Computed values

We ran LDA on cubic VFe2Be in Fm-3m, no. 225 and found that its formation energy is -0.35 eV/atom.
When Co-monticellite (CaCoSiO4) is calculated with PBE+U, the formation energy is -2.85 eV/atom.
When trigonal ordered Ge0.5Sn0.5C in P3m1, no. 156 is calculated with LDA, the formation energy is 0.96 eV/atom.
When tetragonal Ca2ZrSnO6 in P4/mmm, no. 123 is calculated with SCAN (remark: doubtful: it includes the strain energy of another functional's geometry), the formation energy is -2.94 eV/atom.